[DFT (PBEsol)] CoAl (Pm-3m), antisite disorder, long-range order parameter 0.91, where 1 is ordered and 0 random, begun with parallel moments (remark: from only two cells; a cell was relaxed with other moments than it ended with): mean size of an atom's magnetic moment = 0.09 μB, largest size of an atom's magnetic moment = 1.62 μB